Within r²SCAN+rVV10, InTeS2 (space group #166) is found to have a volume-specific absorption cross-section σ_abs/V of a small sphere in H₂O (400–700 nm) of 20 μm²/μm³ and a volume-specific absorption cross-section σ_abs/V of a small sphere in H₂O (700–1350 nm) of 11 μm²/μm³. TiVInC (space group #187) was studied in r2SCAN, where its volume-specific absorption cross-section σ_abs/V of a small sphere in H₂O (400–700 nm) equals 13 μm²/μm³ and its volume-specific absorption cross-section σ_abs/V of a small sphere in H₂O (700–1350 nm) equals 4.5 μm²/μm³. La2MgPt3Ge4 (space group #115) was studied in r2SCAN, where its volume-specific absorption cross-section σ_abs/V of a small sphere in H₂O (400–700 nm) equals 17 μm²/μm³ and its volume-specific absorption cross-section σ_abs/V of a small sphere in H₂O (700–1350 nm) equals 8.3 μm²/μm³. Within r²SCAN+rVV10, Fr2AgBr4 (space group I4/mmm) is found to have a volume-specific absorption cross-section σ_abs/V of a small sphere in H₂O (400–700 nm) of 6.1 μm²/μm³ and a volume-specific absorption cross-section σ_abs/V of a small sphere in H₂O (700–1350 nm) of 19 μm²/μm³. Within r2SCAN, RhAu5Zn6 (space group #71) is found to have a volume-specific absorption cross-section σ_abs/V of a small sphere in H₂O (400–700 nm) of 21 μm²/μm³ and a volume-specific absorption cross-section σ_abs/V of a small sphere in H₂O (700–1350 nm) of 2.2 μm²/μm³. Within r2SCAN, ZrAuZn (space group #194) is found to have a volume-specific absorption cross-section σ_abs/V of a small sphere in H₂O (400–700 nm) of 15 μm²/μm³ and a volume-specific absorption cross-section σ_abs/V of a small sphere in H₂O (700–1350 nm) of 4.1 μm²/μm³. IrPd3Pt12 (space group #123) was studied in r2SCAN, where its volume-specific absorption cross-section σ_abs/V of a small sphere in H₂O (400–700 nm) equals 10 μm²/μm³ and its volume-specific absorption cross-section σ_abs/V of a small sphere in H₂O (700–1350 nm) equals 1.8 μm²/μm³. CaPtCd (space group #62) was studied in r2SCAN, where its volume-specific absorption cross-section σ_abs/V of a small sphere in H₂O (400–700 nm) equals 22 μm²/μm³ and its volume-specific absorption cross-section σ_abs/V of a small sphere in H₂O (700–1350 nm) equals 6.6 μm²/μm³. Mn2FeSi (space group #139) was studied in r2SCAN, where its volume-specific absorption cross-section σ_abs/V of a small sphere in H₂O (400–700 nm) equals 12 μm²/μm³ and its volume-specific absorption cross-section σ_abs/V of a small sphere in H₂O (700–1350 nm) equals 5.2 μm²/μm³. Within r2SCAN, LaMoPO (space group P4/nmm) is found to have a volume-specific absorption cross-section σ_abs/V of a small sphere in H₂O (400–700 nm) of 12 μm²/μm³ and a volume-specific absorption cross-section σ_abs/V of a small sphere in H₂O (700–1350 nm) of 3.3 μm²/μm³. Within r2SCAN, MgRh2Sb (space group #123) is found to have a volume-specific absorption cross-section σ_abs/V of a small sphere in H₂O (400–700 nm) of 17 μm²/μm³ and a volume-specific absorption cross-section σ_abs/V of a small sphere in H₂O (700–1350 nm) of 6.1 μm²/μm³. TaRu5Ga4 (space group #123) was studied in r2SCAN, where its volume-specific absorption cross-section σ_abs/V of a small sphere in H₂O (400–700 nm) equals 11 μm²/μm³ and its volume-specific absorption cross-section σ_abs/V of a small sphere in H₂O (700–1350 nm) equals 8.8 μm²/μm³.